Within EAM (force field), rhombohedral CoPt2Pd3 (R32, rhombohedral) is found to have a stiffness matrix element C44 of 45.24 GPa, a Hill-averaged Poisson ratio of 0.379, a longitudinal sound velocity vl (polycrystalline) of 4.650 km/s, a vt (polycrystal) of 2.054 km/s and a Debye temperature (elastic) of 285.0 K.
tetragonal BaSr2MgAs2O (I4mm, tetragonal) was studied in HSE06, where its atomic volume equals 26.7 Å3/atom.